Simulation summary

[HSE06 on r²SCAN geometries] a-InGaZnO₄ (cooling rate 3 K/ps), O atom (bonded to 1 In, 1 Ga and 2 Zn at 1.89 to 2.23 Å), melt-quench model no. 1, without defects (remark: such values missed their lab check; a learned potential made the glass): ¹⁷O C_Q = -2.15 MHz